Calculated properties

formula	case	method	shortest bond from adsorbate Ir to surface Ir [Å]
Ir(ads) on Ir(111) (O precoverage: 3.9 atoms per nm²)	A = 1.03 nm²	rev-vdW-DF2	2.56